Computed values

* polar o-phase (Pca21) HfO2 (111) film with 3 layers of metal ions and vacuum on both sides, c as the polar axis, unpassivated: PBEsol on r2SCAN+rVV10 geometries (remark: not checked against measurements; includes the effect of the field from its faces' net charge) surface excess energy per unit area relative to the parent crystal, averaged over both sides 1.346 J/m², energy with respect to the bulk monoclinic (P21/c) phase 688.7 meV per cation
* amorphous InGaZnO4 cooled from the melt at 270 K/ps, O atom (bonded to 1 In and 2 Ga; 3.23 Å from the defect) at an O vacancy (charge 0; the missing O was bonded to 1 Ga and 2 Zn; nearest metals Ga at 1.5 Å, Zn at 1.7 Å, Zn at 1.9 Å, Ga at 2.7 Å and Ga at 2.7 Å): r²SCAN (remark: not checked against measurements; a learned potential made the glass; includes a lasting rearrangement of the glass; with the core hole its sign may differ) O 1s BE shift (initial state only) vs. mean O BE of the defect-free film -0.04 eV, initial-state ΔBE(O 1s) vs. the same atom without the defect 0.21 eV
* Mo(CO)5⁻ formation through loss of neutral C2H4 in DEA to gaseous Mo(C2H4)(CO)5: B2GP-PLYP-D3(BJ)//ωB97X-D3(BJ) (remark: not checked against measurements) thermodynamic energy threshold E_thr at 0 K -0.71 eV
* clean TiN(100), reaction Ru(tmm)(CO)3 → C7H5O3Ru* + H* (by C-H scission, with the H going to the surface's N; Ru(tmm)(CO)3 = tricarbonyl(trimethylenemethane)ruthenium), 1.16 nm² periodic slab, gas held at 10 Pa: transition-state theory on optB88-vdW//r2SCAN+rVV10 (remark: r2SCAN+rVV10 missed its lab check on sticking probabilities; with estimated vibrations) log10(k/s⁻¹) from the adsorbed state at 250 °C -3.4
* free-standing wurtzite (P6_3mc) AlN(11-20) slab with 10 cation layers, H2O adsorbed on both faces, 4 per 27 Å² on each: r2SCAN+rVV10 (remark: not checked against measurements) mean Bader charge qB of surface OH ligands bound to 1 metal centre -0.83 e, average Bader charge of surface H2O not bonded to any cation -0.03 e
* alpha-quartz SiO2 [P3221], interstitial F next to interstitial H, charge -1, spin 1/2, about C1 symmetry, nucleus: O with 2 Si at 1.60 to 1.62 Å, 2.57 Å from the atom with the most spin, the higher in isotropic coupling's size of 2 such: HSE (remark: this charge is never the stable one) atomic p spin population ρp (PAW sphere) 0.010 electrons
* gaseous BMe2(StBu), name: (tert-butanethiolato)dimethylborane: ωB97M-V//ωB97X-D3(BJ) (remark: the ion is at best metastable) B 2p contribution to the orbital occupied by the extra electron at the optimized anion geometry 57 %, H 1s contribution to the orbital occupied by the extra electron at the optimized anion geometry 14 %, C 2p contribution to the orbital occupied by the extra electron at the optimized anion geometry 8 %, added-electron orbital character not attributable to occupied free-atom shells (geometry-optimized anion) 13 %, RMS radius of the excess-electron orbital in the relaxed anion 2.3 Å
* β-phase Si3N4(0001) with surface group densities of 6.0 nm⁻² (NH2) and 6.0 nm⁻² (NH), reaction N-H* + HfCp(NMe2)3 → N-Hf(NMe2)3* + CpH (first ligand exchange), cell cross-section 1.50 nm² parallel to the surface: RPBE//r2SCAN+rVV10 (remark: r2SCAN+rVV10 missed its lab check on barriers; a higher saddle may lie on the way) energy barrier measured from the adsorbed state 2.75 eV, ETS relative to separated reactants 3.22 eV, Ea,rev (from adsorbed products) 2.04 eV, max(Ej − Ei) over all states i and later states j of the reaction path, including the desorbed state 3.22 eV
* surface-bound CHCHCHCC on aluminum-terminated Al3Ta(110): r2SCAN+rVV10//rev-vdW-DF2 (remark: the same calculation in rev-vdW-DF2 missed its lab check) energy of formation from CH4(g) and H2(g) 7.25 eV
* gas-phase dissociative electron attachment e⁻ + CH2=CF → CF⁻ + CH2, parent molecule: 1-fluorovinyl radical: B2GP-PLYP-D3(BJ)//ωB97X-D3(BJ) (remark: not checked against measurements) thermodynamic energy threshold E_thr at 0 K 4.86 eV
* AlI3(ads) on Cu(111): detailed balance with unit sticking on optB88-vdW//rev-vdW-DF2 (remark: the same calculation in rev-vdW-DF2 missed its lab check on binding energies) log10 k_des (s⁻¹) at 200 °C -7.4, log10 k_des (s⁻¹) at 300 °C -3.3, log10 k_des (s⁻¹) at 400 °C -0.4
* a-InZnO (In:Zn = 1:3), O atom (bonded to 4 Zn; 3.33 Å from the defect) at an O vacancy holding one H (charge -1; as H on metal; the missing O was bonded to 1 In and 3 Zn; nearest metals Zn at 1.5 Å, Zn at 1.7 Å, Zn at 1.8 Å, Zn at 2.6 Å and Zn at 2.9 Å): r²SCAN (remark: not checked against measurements; a learned potential made the glass; metals trap two of the electrons, and in HSE06 such forms are almost never as stable as charge +1; without the cell's charged background, about 0.2 eV higher per unit of positive charge; with the core hole its sign may differ) O 1s BE shift (initial state only) vs. mean O BE of the defect-free film -0.28 eV, initial-state ΔBE(O 1s) vs. the same atom without the defect 0.08 eV
* aqueous-phase scission of the gallium–arsenic bond in Ga(OH)2(H2O)-AsH2 (a molecular model for GaAs) by HBr, extra explicit H2O: 3, etchant: 1 mol/L, preassociated, pathway: metal binds incoming ligand first: PBE0-D3(BJ)/SMD//B3LYP-D4 (remark: this method missed its lab check; includes the metal's uptake of water; the metal may hold too few waters) ΔG(separated reactants → reactant complex) at 25 °C -29.4 kJ/mol, Gibbs free energy change at 25 °C from the separated reactants to transition state 1 (Ga-Br bond-forming step) -13.7 kJ/mol, Gibbs free energy of the first intermediate (bond intact, new non-water ligand on the metal) relative to the separated reactants at 25 °C -51.4 kJ/mol, Gibbs energy ΔG of transition state 2 (transfer of hydrogen) relative to the infinitely separated reactants at 25 °C 17.5 kJ/mol, relative Gibbs energy ΔG of INT2 (bond uncleaved, incoming non-water group bound to the metal, 25 °C, separated reactants as zero) -8.2 kJ/mol, relative free energy of the product complex (PC) at 25 °C, with the sum of the isolated reactants set to zero -26.9 kJ/mol
* free pair of neutral helium and scandium atoms, energetically most favorable electronic state identified: scalar-relativistic r2SCAN highest occupied molecular orbital energy at a separation of 0.6 Å -2.90 eV, highest occupied molecular orbital energy at a separation of 0.7 Å -2.62 eV, highest occupied molecular orbital energy at a separation of 0.8 Å -4.12 eV, highest occupied molecular orbital energy at a separation of 0.9 Å -4.01 eV, highest occupied molecular orbital energy at a separation of 1 Å -3.91 eV, highest occupied molecular orbital energy at a separation of 1.1 Å -3.83 eV
* Sn3CuZr5 [P63/mcm], r2SCAN-relaxed structure: r²SCAN specific Sharvin conductance, (0001) plane 0.535 ×10¹⁵ S/m², specific Sharvin conductance, (10-10) plane 0.248 ×10¹⁵ S/m², specific Sharvin conductance, (11-20) plane 0.249 ×10¹⁵ S/m², specific Sharvin conductance, (10-11) plane 0.457 ×10¹⁵ S/m²
* Pt5Sr [P6/mmm], r2SCAN-relaxed structure: LAK + Boltzmann transport with a constant relaxation time (remark: the same calculation in r2SCAN missed its lab check on Hall coefficients for a constant mean free path; the mean Hall coefficient's sign depends on the scattering that is assumed) ordinary Hall effect (OHE) coefficient in a weak a-axis magnetic field at 295 K (negative for electrons) 0.662 ×10⁻¹⁰ m³/C, low-field ordinary Hall coeff. (295 K, B ∥ c, n-type negative) 2.58 ×10⁻¹⁰ m³/C, directional mean of the ordinary Hall coefficient for ωcτ ≪ 1 at 295 K (RH < 0 for electrons) 1.30 ×10⁻¹⁰ m³/C
* Al2Ti [Cmmm], jump of one host Ti atom into a neighboring Ti vacancy, 2.99 Å jump with fractional vector 0.5, 0.19, 0, with the a axis shorter than b: RPBE + a wind-force scattering model (remark: the same calculation in r2SCAN missed its lab check; rough, as the atom's moment jumps along the path; not relaxed in its magnetic state; its sign is often wrong in transition metals) electromigration wind-force coefficient K, Z*_wind × ρ, with j parallel to the jump vector (negative = force in the direction of electron flow) -74 μΩ-cm
* wz-Zn0.67Mg0.33O with Y and compensating vacancies on 4.17% and 2.08% of the cation lattice sites, respectively, 0 GPa, Zn29Mg16Y2O48 quasirandom supercell, single configuration, one polar domain: r²SCAN (remark: not checked against measurements) piezoelectric coefficient e33 1.61 C/m², piezoelectric coefficient e31 -0.54 C/m², piezoelectric coefficient e15 -0.39 C/m², effective e31 of a clamped film -1.50 C/m²
* CoCp2 adsorbed on a free monolayer of MoS2, molecularly adsorbed at 0.72 per nm²: r2SCAN+rVV10 (remark: the gap nearly closes, so it's sensitive to the cell and method) net charge of the adsorbed species by Bader partitioning 0.38 e, adsorption-induced vacuum level shift -1.48 eV, unsigned net spin moment of the adsorbate by Hirshfeld population analysis 0.56 μ_B
* SiH(NMe2)3 adsorbed on bare Ni(111), molecularly adsorbed at 1.20 per nm²: vdW-DF2 (remark: at best metastable, as a reacted form is lower in r2SCAN+rVV10) shortest bond length between an H atom of the adsorbate and an Ni atom of the surface 1.76 Å
* otherwise H-terminated Si(111), reaction CH3* + H* → CH4(g) (recombinative desorption) at two neighbouring top atoms (Si-CH3 and Si-H), calculated in a cell of 1.15 square nanometers: transition-state theory on RPBE//r2SCAN+rVV10 (remark: r2SCAN+rVV10 missed its lab check on barriers; a state with two lone dangling bonds may have a lower, spin-polarized form) lg(k/s⁻¹) for passage through the transition state at 400 °C -8.6, lg(k/s⁻¹) for passage through the transition state at 600 °C -3.6, lg(k/s⁻¹) for passage through the transition state at 800 °C -0.4, lg(k/s⁻¹) for passage through the transition state at 1000 °C 1.7
* m-phase Hf0.5Zr0.5O2 (P21/c) containing yttrium at 12.5% and niobium at 12.5% of all cations, 0 GPa, Hf12Zr12Y4Nb4O64 quasirandom supercell, single configuration: r²SCAN (remark: not checked against measurements) shortest lattice parameter of the pseudocubic cell 5.150 Å, intermediate pseudocubic lattice parameter 5.220 Å, longest pseudocubic lattice constant 5.331 Å
* amorphous In-Ga-Zn oxide (In:Ga:Zn = 2:1:2), Ga atom (bonded to 4 O at 1.83 to 1.97 Å), defect-free, quenched sample 3: HSE06 on r2SCAN geometries (remark: such values missed their lab check; a learned potential made the glass) gallium-71 quadrupolar coupling C_Q 27.6 MHz
* SiF3CH3* → CH3* + SiF3* step on the Si-terminated PtSi(011) surface, indexed with b < a < c: optB88-vdW//rev-vdW-DF2 (remark: the same calculation in rev-vdW-DF2 missed its lab check) energy barrier for the surface reaction from the adsorbed initial state 1.75 eV, ETS relative to the gas-phase reactant 1.36 eV
* clean Cu2O(111) surface, ordered monolayer of the carboxylic acid C12H22O2 (R-COOH → RCOO* + H*, R = undec-10-enyl, H* on a surface anion), 4.84 molecules/nm², 3 per cell: BEEF-vdW on rev-vdW-DF2 geometries (remark: not checked against measurements; a non-stoichiometric surface may be more stable; not every molecule is bonded to the surface; protons moved, so the layer isn't quite the equation's product; includes a rearrangement of the surface) average reaction energy per adsorbate (uncoated surface and gas as reference, negative = favourable) -1.58 eV
* polar orthorhombic (Pca21) ZrO2 with La on 6.25% of the cation sites and F on 3.12% of the anion sites, stress-free, one quasi-random Zr30La2O62F2 cell: r²SCAN (remark: not checked against measurements) average high-frequency dielectric constant ε∞ 4.93
* monoclinic ZrO2 [P21/c], lithium substitutional on zirconium (Li_Zr), net spin moment: 1 μB for charge 0, 0 μB for charge -1: HISS (remark: such values missed their lab check) emission FWHM at 0 K for electron capture in charge state 0 0.64 eV
* single Rh adatom supported on a MoTe2 monolayer sheet, without surface reaction: GGA-PBEsol (remark: the same calculation in r2SCAN+rVV10 missed its lab check) atomic binding energy to the surface, referenced to the atom in vacuum (positive if bound) 3.93 eV
* an isolated pair of neutral Ni and In atoms, lowest electronic state found: scalar-relativistic r2SCAN energy difference ΔE between the second-lowest and lowest electronic configurations found at a separation of 0.35 Å 0.32 eV, energy difference ΔE between the second-lowest and lowest electronic configurations found at a separation of 0.4 Å 0.70 eV, energy difference ΔE between the second-lowest and lowest electronic configurations found at a separation of 0.45 Å 0.35 eV, energy difference ΔE between the second-lowest and lowest electronic configurations found at a separation of 0.5 Å 0.01 eV, energy difference ΔE between the second-lowest and lowest electronic configurations found at a separation of 0.6 Å 0.86 eV, energy difference ΔE between the second-lowest and lowest electronic configurations found at a separation of 0.7 Å 0.37 eV
* pristine W(110), reaction [C5H7O2]* + Hf(NEtMe)4 → NEtMe* + [C5H7O2]Hf(NEtMe)3* (Hf(NEtMe)4 = tetrakis(ethylmethylamido)hafnium) at a full inhibitor layer of acetylacetone (enol) (bound by Hacac → C5H7O2* + ½ H2; 2.7 per nm²), 1.48 nm² periodic slab, gas held at 10 Pa: transition-state theory on r2SCAN+rVV10 (remark: not checked against measurements; from a constrained structure, not a true saddle; with estimated vibrations) log10 of the prefactor of the reaction from the adsorbed state in s⁻¹ at 250 °C 9.4, log10(k/s⁻¹) from the adsorbed state at 250 °C -36.6
* otherwise clean 2×1-reconstructed Ge(001) under an in-plane strain of +1.5%, reaction Cl* + H* → HCl(g) (recombinative desorption) at neighbouring atoms of two dimers in one row (Ge-Cl and Ge-H), cell cross-section 2.64 nm² parallel to the surface: r2SCAN+rVV10 (remark: not checked against measurements) reaction energy to the separated products 1.81 eV, reaction energy with products still adsorbed 1.42 eV, energy of desorption of the gaseous product 0.38 eV
* CdTe: GGA-PBEsol Cd self-force constant (same in all directions) 4.8 eV/Å²